Relaxed structures from a DFT study of interstitial Cr in GaAlSb2 (P-4m2)

They can include metastable forms and reference structures, such as a clean host or a free molecule. Learned potentials proposed many of the starting structures, and made any amorphous part.

A periodic cell (Al12CrGa12Sb24, net moment 4 μB), relaxed in HSE06:
49
Lattice="-4.3383 -8.6766 -6.1288 4.3383 -8.6766 6.1288 -8.6766 4.3383 6.1288" pbc="T T T"
Al -6.515 -6.518 -3.055
Al -2.179 -10.941 -3.003
Al -2.173 -6.411 -3.01
Sb -2.139 -8.672 -1.578
Sb -6.47 -4.337 -1.551
Sb -2.174 -13.067 -1.476
Sb -6.504 -8.671 -1.521
Sb -2.178 -4.29 -1.474
Ga -8.643 -4.331 -0.087
Ga -4.307 -8.684 -0.02
Ga 0.012 -4.34 0.022
Ga -4.349 -4.341 0.052
Sb -4.325 -10.837 1.521
Sb 0.007 -10.84 1.519
Sb -8.695 -6.513 1.53
Sb -4.342 -6.523 1.53
Sb 0.004 -6.508 1.535
Cr -10.874 -4.341 1.48
Sb -8.696 -2.156 1.532
Sb -4.344 -2.169 1.545
Sb -0.007 -15.15 1.552
Sb -0.025 -2.215 1.583
Al -6.503 -10.812 3.017
Al -2.16 -10.836 3.056
Al -6.51 -6.494 3.065
Al -2.167 -6.499 3.065
Al -6.519 -2.18 3.076
Al -2.188 -2.173 3.105
Sb -6.491 -13.005 4.468
Sb -6.521 -8.675 4.575
Sb -2.149 -8.674 4.586
Sb 2.176 -8.687 4.588
Sb -6.488 -4.34 4.603
Sb -2.177 -4.346 4.612
Sb -6.526 -0.004 4.587
Ga -8.658 -8.671 6.14
Ga -4.341 -8.687 6.09
Ga 0.015 -8.689 6.134
Ga -8.651 -4.33 6.129
Ga -4.354 0.002 6.112
Ga -4.33 -4.356 6.153
Ga -0.023 -4.344 6.16
Sb -4.344 -6.544 7.642
Sb -4.345 -2.162 7.635
Sb 0.003 -6.524 7.655
Al -6.498 -6.513 9.183
Al -2.171 -6.54 9.162
Al -6.495 -2.175 9.19
Ga -4.333 -4.355 12.219

A periodic cell (Al12CrGa12Sb24, charge -2, net moment 4 μB), relaxed in HSE06:
49
Lattice="-4.3383 -8.6766 -6.1288 4.3383 -8.6766 6.1288 -8.6766 4.3383 6.1288" pbc="T T T"
Al -2.181 -10.891 -2.962
Al -6.544 -6.37 -2.996
Sb -2.229 -4.605 -1.726
Sb -2.179 -13.069 -1.489
Sb -2.157 -8.671 -1.509
Sb -6.483 -8.586 -1.521
Sb -6.569 -4.252 -1.413
Ga -0.185 -4.349 -0.072
Ga -4.252 -4.227 -0.07
Ga -4.349 -12.966 0.04
Ga -0.016 -12.907 0.033
Ga -8.663 -8.663 0.006
Ga -4.301 -8.575 0.013
Ga -0.002 -8.632 0.037
Ga -8.746 -4.073 0.162
Cr -10.828 -5.483 0.629
Sb -4.316 -10.75 1.517
Sb 0.02 -6.456 1.52
Sb -4.324 -6.387 1.522
Sb -4.343 -2.103 1.545
Sb -0.039 -14.975 1.629
Sb 0.018 -10.776 1.572
Sb -8.608 -6.608 1.617
Sb -0.065 -2.295 1.571
Sb -8.651 -1.851 1.645
Al -10.821 -3.34 2.125
Al -6.506 -10.64 2.992
Al -2.169 -10.811 3.107
Al 2.173 -6.546 3.093
Al -6.452 -6.387 3.117
Al -2.146 -6.437 3.056
Al -2.189 -2.081 3.101
Al -6.482 -1.988 3.129
Al 2.163 -10.939 3.184
Sb -6.458 -12.829 4.353
Sb 2.249 -8.708 4.626
Sb -6.502 -8.563 4.633
Sb -2.119 -8.602 4.597
Sb -2.174 -4.274 4.617
Sb -6.506 -4.209 4.619
Sb -6.545 0.171 4.69
Ga 0.07 -8.62 6.132
Ga -4.297 -8.539 6.11
Ga -8.595 -12.806 6.216
Ga -4.335 -4.297 6.162
Sb -4.354 -2.131 7.642
Sb -0.008 -6.466 7.679
Sb -4.391 -6.439 7.673
Al -2.2 -6.414 9.166

A periodic cell (Al12CrGa12Sb24, charge -4, net moment 4 μB), relaxed in HSE06 with forces of up to 0.11 eV/Å left:
49
Lattice="-4.3383 -8.6766 -6.1288 4.3383 -8.6766 6.1288 -8.6766 4.3383 6.1288" pbc="T T T"
Al -6.468 -6.514 -3.04
Sb -2.179 -13.078 -1.564
Sb -2.091 -4.392 -1.633
Sb -6.44 -8.707 -1.516
Sb -6.374 -4.324 -1.533
Sb -2.106 -8.798 -1.441
Ga -8.636 -8.688 -0.018
Ga -4.173 -4.456 0.035
Ga -8.543 -4.361 0.012
Ga -4.27 -8.651 0.096
Ga 0.056 -8.636 0.11
Ga -12.961 -4.373 0.071
Sb -4.223 -10.941 1.479
Sb -8.656 -6.543 1.512
Sb -8.656 -2.184 1.477
Sb -4.294 -2.185 1.473
Sb 0.021 -2.225 1.513
Sb 0.058 -15.275 1.629
Sb 0.006 -10.788 1.615
Sb 0.002 -6.466 1.581
Sb -4.472 -6.523 1.651
Al -6.402 -10.845 2.944
Al -6.495 -2.205 3.009
Al -10.82 -6.583 3.065
Al -2.209 -6.648 3.074
Al -10.757 -2.354 3.097
Al -2.155 -2.197 3.05
Al -2.132 -10.72 3.187
Al -7.223 -6.737 3.748
Sb -5.454 -8.665 4.118
Sb -2.15 -4.399 4.54
Sb -6.419 -13.006 4.621
Sb 2.278 -8.698 4.608
Sb -6.505 -4.325 4.622
Sb -6.468 -0.017 4.56
Sb -2.284 -8.652 4.831
Cr -7.345 -10.282 5.474
Ga -8.486 -7.951 5.55
Ga 0.048 -8.684 6.024
Ga 0.026 -4.409 6.078
Ga -4.302 -4.326 6.095
Ga -8.652 -0.035 6.107
Ga -5.915 -8.618 6.981
Sb -4.249 -6.473 7.582
Sb -4.3 -2.168 7.624
Sb 0.055 -6.557 7.655
Al -6.403 -6.507 9.132
Al -2.144 -6.494 9.167
Al -6.461 -2.202 9.191

A periodic cell (Al12CrGa12Sb24, charge -3, net moment 3 μB), relaxed in HSE06 with forces of up to 0.15 eV/Å left:
49
Lattice="-4.3383 -8.6766 -6.1288 4.3383 -8.6766 6.1288 -8.6766 4.3383 6.1288" pbc="T T T"
Al -2.185 -10.682 -3.058
Al -6.547 -6.345 -2.977
Sb -2.268 -4.619 -1.753
Sb -2.16 -12.929 -1.558
Sb -6.456 -8.588 -1.534
Sb -2.148 -8.594 -1.415
Sb -6.597 -4.24 -1.367
Ga -0.2 -4.354 -0.127
Ga -4.254 -4.226 -0.056
Ga -4.309 -12.943 0.007
Ga -0.033 -12.905 0.028
Ga -8.639 -8.663 -0.009
Ga 0.082 -17.153 0.121
Ga -4.31 -8.562 0.062
Ga 0.003 -8.607 0.102
Ga -8.777 -4.062 0.222
Cr -10.837 -5.446 0.611
Sb -4.326 -10.758 1.541
Sb 0.04 -6.412 1.539
Sb -0.087 -2.319 1.51
Sb 0.03 -10.783 1.586
Sb -8.583 -6.604 1.576
Sb -4.336 -6.375 1.565
Sb -4.338 -2.099 1.554
Sb -0.048 -14.957 1.653
Sb -8.691 -1.834 1.725
Al -10.855 -3.439 2.138
Al -6.518 -10.745 3.03
Al -2.163 -10.823 3.116
Al 2.187 -6.476 3.117
Al -6.482 -6.418 3.136
Al -2.136 -6.429 3.069
Al -2.157 -2.083 3.078
Al -6.482 -2.01 3.132
Al 2.173 -10.934 3.19
Sb -6.446 -12.976 4.311
Sb 2.276 -8.68 4.612
Sb -6.515 -8.621 4.626
Sb -2.115 -8.609 4.599
Sb -2.173 -4.262 4.623
Sb -6.523 -4.228 4.634
Sb -6.526 0.149 4.671
Ga -4.314 -8.599 6.101
Ga 0.099 -8.631 6.111
Ga -4.342 -4.306 6.167
Sb -4.41 -6.482 7.636
Sb 0.028 -6.466 7.633
Sb -4.352 -2.136 7.642
Al -2.189 -6.489 9.073

A periodic cell (Al12CrGa12Sb24, charge -1, net moment 5 μB), relaxed in HSE06:
49
Lattice="-4.3383 -8.6766 -6.1288 4.3383 -8.6766 6.1288 -8.6766 4.3383 6.1288" pbc="T T T"
Al -6.503 -6.523 -3.061
Al -2.19 -10.925 -3.012
Al -2.191 -6.436 -3.022
Sb -2.131 -8.673 -1.574
Sb -6.454 -4.334 -1.581
Sb -2.202 -13.071 -1.489
Sb -6.474 -8.673 -1.518
Sb -2.196 -4.294 -1.486
Ga -8.613 -4.323 -0.073
Ga -0.003 -13.014 -0.004
Ga -4.269 -8.685 0.014
Ga -4.358 -4.329 0.046
Ga -0.003 -4.343 0.01
Sb -0.015 -15.155 1.53
Sb -4.339 -10.856 1.537
Sb 0.011 -10.844 1.497
Sb -8.701 -6.503 1.529
Sb -4.352 -6.503 1.534
Sb 0 -6.493 1.532
Cr -10.85 -4.36 1.474
Sb -8.705 -2.153 1.534
Sb -4.349 -2.169 1.55
Sb -0.04 -2.237 1.575
Al -6.513 -10.824 3.03
Al -2.146 -10.834 3.036
Al 2.161 -10.852 3.058
Al -6.52 -6.491 3.068
Al -2.169 -6.489 3.061
Al -6.527 -2.173 3.072
Al -2.189 -2.177 3.107
Sb -6.473 -13.005 4.493
Sb -6.518 -8.673 4.581
Sb -2.127 -8.672 4.569
Sb 2.191 -8.691 4.578
Sb -6.489 -4.335 4.598
Sb -2.187 -4.345 4.624
Sb -6.527 0.001 4.586
Ga -4.314 -8.684 6.096
Ga 0.039 -8.685 6.135
Ga -8.645 -4.323 6.137
Ga -4.334 0.008 6.111
Ga -8.66 4.311 6.11
Ga -4.342 -4.352 6.164
Ga -0.034 -4.354 6.174
Sb -4.357 -6.535 7.648
Sb -4.352 -2.163 7.64
Sb -0.003 -6.523 7.669
Al -2.18 -6.526 9.168
Al -6.504 -2.181 9.194

A periodic cell (Al12CrGa12Sb24, charge +3, net moment 5 μB), relaxed in HSE06:
49
Lattice="-4.3383 -8.6766 -6.1288 4.3383 -8.6766 6.1288 -8.6766 4.3383 6.1288" pbc="T T T"
Cr -4.389 -8.675 -3.153
Al -6.498 -6.49 -3.07
Sb -2.202 -13.014 -1.535
Sb -2.128 -8.68 -1.454
Sb -6.498 -4.338 -1.503
Sb -2.208 -4.346 -1.543
Sb -6.568 -8.674 -1.428
Ga -4.334 -13.022 0.012
Ga -8.67 -4.335 -0.018
Ga -4.337 -4.332 0.005
Ga -4.337 -8.681 0.055
Sb -0.001 -15.071 1.455
Sb -8.676 -6.483 1.548
Sb -4.33 -6.491 1.548
Sb -0.001 -2.281 1.458
Sb -8.674 -2.18 1.533
Sb -4.324 -2.162 1.539
Sb -4.332 -10.866 1.559
Sb 0 -10.847 1.564
Sb -0.003 -6.513 1.566
Al -10.854 -6.512 3.044
Al -10.848 -2.173 3.035
Al -6.498 -2.184 3.038
Al -6.507 -10.853 3.058
Al -2.171 -10.845 3.075
Al -6.498 -6.508 3.051
Al -2.176 -6.506 3.076
Al -2.161 -2.182 3.06
Sb -6.501 -13.013 4.617
Sb -6.47 -8.677 4.589
Sb -2.169 -8.678 4.623
Sb 2.155 -8.683 4.612
Sb -6.484 -4.341 4.595
Sb -2.154 -4.338 4.626
Sb -6.504 -0.002 4.563
Ga -8.67 -8.537 5.996
Ga -8.687 -0.142 6.002
Ga -4.328 -8.68 6.132
Ga -0.004 -8.675 6.122
Ga -4.328 -4.347 6.11
Ga -8.581 -4.34 6.169
Ga -4.451 -0.001 6.197
Sb -4.327 -6.507 7.658
Sb 0.011 -6.517 7.676
Sb -4.333 -2.196 7.671
Al -6.481 -6.505 9.177
Al -2.166 -6.487 9.175
Al -6.49 -2.176 9.187
Ga -4.343 -4.339 12.213

A periodic cell (Al12CrGa12Sb24, charge +2, net moment 4 μB), relaxed in DD-RSH-CAM:
49
Lattice="-4.3383 -8.6766 -6.1288 4.3383 -8.6766 6.1288 -8.6766 4.3383 6.1288" pbc="T T T"
Al -6.493 -6.584 -3.079
Al -2.16 -10.963 -2.927
Al -2.133 -6.437 -2.938
Sb -6.407 -4.37 -1.622
Sb -2.158 -13.126 -1.464
Sb -6.528 -8.69 -1.509
Sb -2.166 -8.699 -1.491
Sb -2.148 -4.272 -1.472
Ga -8.58 -4.379 -0.165
Ga -4.372 -8.698 0.018
Ga -4.332 -4.361 0.034
Sb 0.065 -15.228 1.539
Sb -4.326 -10.875 1.514
Sb 0.008 -10.875 1.527
Sb -8.729 -6.516 1.51
Sb -4.351 -6.532 1.529
Sb -0.02 -6.523 1.539
Cr -10.851 -4.359 1.489
Sb -8.708 -2.22 1.489
Sb -4.339 -2.187 1.531
Sb 0.036 -2.151 1.551
Al -6.511 -10.83 3.005
Al -2.166 -10.844 3.038
Al -6.525 -6.488 3.048
Al -2.19 -6.53 3.07
Al -6.516 -2.233 3.054
Al -2.182 -2.156 3.086
Sb -6.508 -13.034 4.494
Sb -6.519 -8.683 4.533
Sb 2.083 -8.701 4.539
Sb -6.53 -0.04 4.542
Sb -2.178 -8.704 4.583
Sb -6.501 -4.362 4.595
Sb -2.153 -4.352 4.562
Ga -8.617 -8.692 6.123
Ga -4.37 -8.687 6.073
Ga -0.039 -8.703 6.141
Ga -8.639 -4.355 6.145
Ga -4.315 -4.357 6.097
Ga -0.026 -4.365 6.136
Ga -8.625 -0.02 6.142
Ga -4.395 -0.041 6.095
Sb -4.324 -6.535 7.62
Sb 0.024 -6.534 7.645
Sb -4.35 -2.196 7.632
Al -2.16 -6.567 9.144
Al -6.483 -6.528 9.15
Al -6.509 -2.189 9.159
Ga -4.424 -4.355 12.115

A periodic cell (Al12CrGa12Sb24, charge +1, net moment 5 μB), relaxed in DD-RSH-CAM:
49
Lattice="-4.3383 -8.6766 -6.1288 4.3383 -8.6766 6.1288 -8.6766 4.3383 6.1288" pbc="T T T"
Al -6.515 -6.552 -3.075
Al -2.156 -10.948 -3.003
Al -2.156 -6.449 -3.005
Sb -6.442 -4.357 -1.593
Sb -2.169 -13.091 -1.499
Sb -6.513 -8.697 -1.538
Sb -2.16 -8.699 -1.535
Sb -2.16 -4.303 -1.503
Ga -8.587 -4.369 -0.087
Ga -4.35 -8.701 -0.007
Ga -4.332 -4.36 0.022
Sb 0.004 -15.194 1.529
Sb -4.333 -10.868 1.516
Sb 0.002 -10.863 1.517
Sb -8.671 -6.549 1.514
Sb -4.332 -6.537 1.521
Sb -0.004 -6.531 1.523
Cr -10.86 -4.358 1.474
Sb -8.671 -2.184 1.51
Sb -4.335 -2.188 1.528
Sb 0.001 -2.194 1.535
Al -6.508 -10.85 3.034
Al -2.167 -10.844 3.042
Al -6.498 -6.521 3.052
Al -2.169 -6.529 3.058
Al -6.503 -2.207 3.058
Al -2.176 -2.182 3.073
Sb -6.509 -13.037 4.542
Sb 2.104 -8.698 4.546
Sb -6.513 -8.695 4.563
Sb -2.176 -8.695 4.581
Sb -6.498 -4.364 4.578
Sb -2.166 -4.361 4.574
Sb -6.513 -0.034 4.569
Ga 4.247 -8.695 6.05
Ga -8.651 -8.685 6.121
Ga -4.352 -8.689 6.096
Ga -0.028 -8.7 6.135
Ga -8.649 -4.355 6.122
Ga -4.331 -4.365 6.11
Ga -0.021 -4.362 6.132
Ga -8.649 -0.028 6.131
Ga -4.355 -0.043 6.105
Sb -4.332 -6.533 7.637
Sb -4.339 -2.201 7.639
Sb -0.001 -6.53 7.651
Al -2.172 -6.553 9.173
Al -6.499 -6.529 9.159
Al -6.504 -2.187 9.163

A periodic cell (Al12CrGa12Sb24, net moment 4 μB), relaxed in DD-RSH-CAM with forces of up to 0.13 eV/Å left:
49
Lattice="-4.3383 -8.6766 -6.1288 4.3383 -8.6766 6.1288 -8.6766 4.3383 6.1288" pbc="T T T"
Al -6.516 -6.522 -3.057
Al -2.174 -10.945 -2.996
Al -2.169 -6.406 -3.004
Sb -2.141 -8.672 -1.573
Sb -6.453 -4.338 -1.57
Sb -2.179 -13.073 -1.479
Sb -6.503 -8.672 -1.527
Sb -2.181 -4.283 -1.477
Ga -8.621 -4.332 -0.089
Ga -4.31 -8.685 -0.013
Ga 0.012 -4.338 0.022
Ga -4.348 -4.343 0.057
Sb -4.328 -10.839 1.532
Sb 0.005 -10.845 1.523
Sb -8.693 -6.518 1.534
Sb -4.343 -6.525 1.539
Sb 0 -6.505 1.541
Cr -10.866 -4.341 1.484
Sb -8.693 -2.152 1.536
Sb -0.008 -15.157 1.557
Sb -4.347 -2.168 1.551
Sb -0.024 -2.207 1.587
Al -6.506 -10.814 3.019
Al -2.159 -10.834 3.053
Al -6.51 -6.492 3.064
Al -2.169 -6.498 3.065
Al -6.518 -2.181 3.076
Al -2.191 -2.17 3.101
Sb -6.491 -13.007 4.476
Sb -6.52 -8.674 4.567
Sb -2.151 -8.673 4.576
Sb 2.16 -8.686 4.572
Sb -6.484 -4.341 4.598
Sb -2.174 -4.343 4.601
Sb -6.528 -0.004 4.579
Ga -8.657 -8.674 6.138
Ga -4.339 -8.684 6.089
Ga 0.009 -8.687 6.136
Ga -8.646 -4.33 6.131
Ga -4.354 -0.001 6.11
Ga -4.324 -4.356 6.153
Ga -0.026 -4.344 6.163
Sb -4.345 -6.542 7.649
Sb -4.346 -2.163 7.641
Sb 0.001 -6.523 7.664
Al -6.5 -6.513 9.179
Al -2.173 -6.538 9.163
Al -6.497 -2.173 9.185
Ga -4.349 -4.354 12.211

A periodic cell (Al12CrGa12Sb24, net moment 6 μB), relaxed in DD-RSH-CAM:
49
Lattice="-4.3383 -8.6766 -6.1288 4.3383 -8.6766 6.1288 -8.6766 4.3383 6.1288" pbc="T T T"
Al -6.498 -6.542 -3.073
Al -2.161 -10.917 -2.997
Al -2.171 -6.439 -2.993
Sb -6.419 -4.334 -1.622
Sb -2.194 -13.08 -1.493
Sb -6.486 -8.679 -1.523
Sb -2.159 -8.678 -1.519
Sb -2.175 -4.277 -1.488
Ga -8.556 -4.34 -0.067
Ga -4.318 -8.683 0.032
Ga -4.347 -4.329 0.035
Sb 0.007 -15.193 1.526
Sb -4.345 -10.863 1.543
Sb 0.007 -10.848 1.505
Sb -8.68 -6.513 1.527
Sb -4.345 -6.504 1.54
Sb -0.006 -6.497 1.529
Cr -10.847 -4.341 1.494
Sb -8.685 -2.162 1.53
Sb -0.002 -2.175 1.544
Sb -4.341 -2.165 1.551
Al -2.15 -10.819 3.03
Al -6.516 -10.845 3.061
Al -6.513 -6.502 3.066
Al -2.168 -6.506 3.063
Al -6.515 -2.17 3.065
Al -2.171 -2.164 3.085
Sb 2.107 -8.683 4.535
Sb -6.492 -13.02 4.581
Sb -6.507 -8.676 4.577
Sb -2.159 -8.675 4.578
Sb -6.506 -4.335 4.574
Sb -2.173 -4.344 4.594
Sb -6.514 -0.009 4.586
Ga -8.666 -8.682 6.121
Ga -4.329 -8.67 6.118
Ga -0.007 -8.679 6.144
Ga 4.255 -8.683 6.062
Ga -8.648 -4.33 6.135
Ga -4.347 -4.34 6.123
Ga -8.66 0.003 6.142
Ga -4.335 -0.011 6.12
Ga -0.032 -4.356 6.163
Sb -4.341 -6.504 7.652
Sb -0.007 -6.516 7.681
Sb -4.342 -2.181 7.654
Al -6.515 -6.514 9.173
Al -2.18 -6.522 9.194
Al -6.512 -2.17 9.176

A periodic cell (Al12CrGa12Sb24, charge -2, net moment 4 μB), relaxed in DD-RSH-CAM with forces of up to 0.13 eV/Å left:
49
Lattice="-4.3383 -8.6766 -6.1288 4.3383 -8.6766 6.1288 -8.6766 4.3383 6.1288" pbc="T T T"
Al -2.183 -10.907 -2.967
Al -6.549 -6.366 -2.992
Sb -2.226 -4.629 -1.751
Sb -2.178 -13.082 -1.489
Sb -2.156 -8.675 -1.529
Sb -6.489 -8.579 -1.523
Sb -6.555 -4.246 -1.423
Ga -0.196 -4.326 -0.075
Ga -4.237 -4.23 -0.072
Ga -4.35 -12.965 0.045
Ga -0.014 -12.92 0.038
Ga -8.661 -8.637 0.014
Ga -4.298 -8.573 0.007
Ga 0 -8.628 0.035
Ga -8.725 -4.073 0.163
Cr -10.831 -5.56 0.574
Sb -4.311 -10.744 1.519
Sb -4.317 -6.389 1.527
Sb 0.021 -6.439 1.518
Sb -4.355 -2.101 1.543
Sb 0.019 -10.779 1.573
Sb -8.569 -6.584 1.644
Sb -0.111 -2.282 1.601
Sb -0.035 -14.983 1.655
Sb -8.67 -1.841 1.685
Al -10.821 -3.369 2.102
Al -6.504 -10.62 2.975
Al -2.166 -10.811 3.101
Al 2.168 -6.55 3.088
Al -6.419 -6.387 3.144
Al -2.141 -6.431 3.053
Al -2.227 -2.086 3.126
Al -6.482 -1.981 3.135
Al 2.159 -10.956 3.18
Sb -6.453 -12.808 4.339
Sb 2.239 -8.719 4.604
Sb -6.496 -8.566 4.638
Sb -2.118 -8.601 4.582
Sb -2.179 -4.279 4.619
Sb -6.496 -4.198 4.622
Sb -6.544 0.188 4.689
Ga 0.068 -8.616 6.128
Ga -4.288 -8.55 6.111
Ga -8.616 -12.815 6.208
Ga -4.33 -4.294 6.178
Sb -4.359 -2.113 7.648
Sb -0.008 -6.468 7.686
Sb -4.396 -6.447 7.681
Al -2.201 -6.402 9.161

A periodic cell (Al12CrGa12Sb24, charge -4, net moment 4 μB), relaxed in DD-RSH-CAM with forces of up to 0.11 eV/Å left:
49
Lattice="-4.3383 -8.6766 -6.1288 4.3383 -8.6766 6.1288 -8.6766 4.3383 6.1288" pbc="T T T"
Ga -4.264 -8.732 -6.015
Al -6.399 -6.522 -3.049
Sb -2.096 -4.396 -1.585
Sb -2.112 -13.145 -1.523
Sb -6.436 -8.71 -1.515
Sb -6.393 -4.328 -1.54
Sb -2.111 -8.778 -1.423
Ga -8.64 -8.688 -0.012
Ga -4.217 -4.413 0.046
Ga -8.579 -4.316 0.005
Ga -4.296 -8.695 0.11
Sb -8.637 -2.102 1.438
Sb -4.211 -10.955 1.532
Sb -8.621 -6.513 1.499
Sb -4.259 -2.171 1.51
Sb 0.126 -15.242 1.602
Sb 0.058 -10.797 1.638
Sb -0.016 -6.51 1.589
Sb 0.099 -2.236 1.592
Sb -4.398 -6.529 1.663
Al -6.398 -10.904 3.006
Al -6.495 -2.178 3.001
Al -10.702 -2.336 3.101
Al -2.111 -2.217 3.078
Al -2.091 -10.712 3.2
Al -2.174 -6.672 3.17
Al -10.71 -6.599 3.152
Al -6.67 -6.595 3.308
Sb -5.595 -8.802 4.359
Sb -6.447 -13.059 4.607
Sb 2.296 -8.714 4.622
Sb -2.121 -4.405 4.592
Sb -6.452 -4.278 4.618
Sb -6.483 -0.022 4.576
Sb -2.336 -8.689 4.895
Cr -8.217 -10.129 5.036
Ga -8.345 -7.468 5.2
Ga 0.048 -8.684 6.038
Ga 0.073 -4.44 6.131
Ga -4.283 -4.391 6.181
Ga -8.598 -4.329 6.218
Ga -8.653 -0.035 6.158
Ga -6.393 -8.739 7.073
Sb -4.25 -6.652 7.511
Sb 0.073 -6.587 7.709
Sb -4.287 -2.178 7.655
Al -6.34 -6.522 9.143
Al -2.184 -6.523 9.161
Al -6.475 -2.234 9.185

A periodic cell (Al12CrGa12Sb24, charge -3, net moment 3 μB), relaxed in DD-RSH-CAM:
49
Lattice="-4.3383 -8.6766 -6.1288 4.3383 -8.6766 6.1288 -8.6766 4.3383 6.1288" pbc="T T T"
Al -2.19 -10.746 -3.016
Al -6.542 -6.353 -2.993
Sb -2.283 -4.658 -1.799
Sb -2.158 -12.971 -1.53
Sb -6.473 -8.572 -1.533
Sb -2.127 -8.609 -1.448
Sb -6.572 -4.239 -1.397
Ga -0.23 -4.329 -0.147
Ga -4.236 -4.221 -0.062
Ga -4.319 -12.945 0.019
Ga -0.014 -12.932 0.042
Ga -8.655 -8.609 0.017
Ga -4.3 -8.551 0.037
Ga 0.036 -17.2 0.069
Ga 0.014 -8.598 0.106
Ga -8.739 -4.075 0.219
Cr -10.827 -5.58 0.539
Sb -4.311 -10.743 1.529
Sb 0.048 -6.382 1.534
Sb -0.13 -2.318 1.547
Sb -0.035 -15.024 1.643
Sb 0.031 -10.79 1.575
Sb -4.313 -6.366 1.562
Sb -4.361 -2.096 1.562
Sb -8.546 -6.588 1.669
Sb -8.716 -1.833 1.763
Al -10.853 -3.483 2.124
Al -6.511 -10.678 2.984
Al -2.153 -10.819 3.102
Al 2.184 -6.481 3.109
Al -2.12 -6.419 3.06
Al -2.208 -2.074 3.103
Al -6.49 -2.005 3.143
Al 2.157 -10.96 3.179
Al -6.416 -6.41 3.176
Sb -6.453 -12.886 4.295
Sb 2.235 -8.699 4.575
Sb -6.496 -8.613 4.638
Sb -2.114 -8.604 4.576
Sb -2.176 -4.261 4.619
Sb -6.5 -4.213 4.644
Sb -6.534 0.186 4.67
Ga -4.293 -8.609 6.113
Ga 0.081 -8.624 6.119
Ga -4.328 -4.295 6.196
Sb -4.362 -2.104 7.648
Sb -4.417 -6.477 7.656
Sb 0.012 -6.462 7.656
Al -2.204 -6.437 9.096

A periodic cell (Al12CrGa12Sb24, charge -1, net moment 5 μB), relaxed in DD-RSH-CAM with forces of up to 0.13 eV/Å left:
49
Lattice="-4.3383 -8.6766 -6.1288 4.3383 -8.6766 6.1288 -8.6766 4.3383 6.1288" pbc="T T T"
Al -6.505 -6.527 -3.062
Al -2.184 -10.93 -3.006
Al -2.187 -6.43 -3.015
Sb -2.131 -8.673 -1.571
Sb -6.445 -4.334 -1.598
Sb -2.208 -13.079 -1.493
Sb -6.471 -8.674 -1.522
Sb -2.2 -4.286 -1.489
Ga -8.595 -4.324 -0.074
Ga -4.269 -8.686 0.021
Ga -0.003 -4.34 0.009
Ga -4.361 -4.33 0.05
Sb -0.016 -15.161 1.536
Sb -4.341 -10.857 1.547
Sb 0.008 -10.85 1.501
Sb -8.697 -6.508 1.533
Sb -4.354 -6.504 1.543
Sb -0.006 -6.489 1.539
Cr -10.843 -4.359 1.48
Sb -8.702 -2.149 1.539
Sb -4.352 -2.169 1.556
Sb -0.039 -2.229 1.581
Al -6.516 -10.825 3.031
Al -2.146 -10.831 3.033
Al 2.159 -10.851 3.053
Al -6.52 -6.49 3.068
Al -2.172 -6.489 3.062
Al -6.525 -2.174 3.072
Al -2.192 -2.174 3.105
Sb -6.472 -13.006 4.495
Sb -6.517 -8.673 4.573
Sb -2.128 -8.672 4.561
Sb 2.181 -8.691 4.564
Sb -6.485 -4.335 4.59
Sb -2.186 -4.343 4.613
Sb -6.528 0.002 4.577
Ga -8.68 -8.68 6.121
Ga -4.312 -8.681 6.095
Ga 0.036 -8.684 6.138
Ga -8.639 -4.323 6.139
Ga -4.333 0.004 6.109
Ga -4.338 -4.352 6.164
Ga -0.038 -4.354 6.177
Sb -4.354 -2.165 7.646
Sb -4.358 -6.534 7.654
Sb -0.005 -6.521 7.678
Al -2.181 -6.524 9.168
Al -6.507 -2.182 9.189
Ga -4.333 -4.365 12.231

A periodic cell (Al12CrGa12Sb24, charge +3, net moment 3 μB), relaxed in DD-RSH-CAM:
49
Lattice="-4.3383 -8.6766 -6.1288 4.3383 -8.6766 6.1288 -8.6766 4.3383 6.1288" pbc="T T T"
Cr -4.406 -8.678 -3.171
Al -6.54 -6.474 -3.057
Sb -2.216 -4.331 -1.551
Sb -2.2 -13.027 -1.546
Sb -2.115 -8.687 -1.477
Sb -6.494 -4.327 -1.518
Sb -6.571 -8.672 -1.45
Ga -4.337 -13.016 0.013
Ga -8.668 -4.331 -0.015
Ga -4.343 -4.342 0.017
Ga -4.335 -8.687 0.067
Sb 0.004 -15.063 1.472
Sb -8.652 -6.481 1.543
Sb 0.007 -2.288 1.464
Sb -8.663 -2.179 1.532
Sb -4.333 -2.155 1.527
Sb -4.331 -10.868 1.562
Sb 0 -10.832 1.581
Sb -4.328 -6.501 1.552
Sb 0 -6.533 1.575
Al -10.825 -6.531 3.045
Al -6.498 -2.182 3.049
Al -6.507 -10.847 3.065
Al -2.175 -10.835 3.082
Al -6.491 -6.522 3.068
Al -2.175 -6.519 3.078
Al -10.819 -2.164 3.052
Al -2.202 -2.193 3.076
Sb -6.513 0.012 4.55
Sb -6.494 -13.009 4.603
Sb -6.471 -8.689 4.597
Sb -2.175 -8.678 4.614
Sb 2.158 -8.676 4.602
Sb -2.147 -4.353 4.604
Sb -6.478 -4.344 4.575
Ga -8.676 -8.504 6.011
Ga -8.698 -0.174 6.013
Ga -4.326 -8.675 6.146
Ga -0.008 -8.67 6.117
Ga -4.326 -4.347 6.107
Ga -8.563 -4.346 6.17
Ga -4.482 -0.001 6.214
Sb -4.327 -6.5 7.653
Sb -0.002 -6.517 7.665
Sb -4.321 -2.2 7.664
Al -6.474 -6.494 9.181
Al -2.174 -6.477 9.176
Al -6.481 -2.179 9.181
Ga -4.337 -4.334 12.207
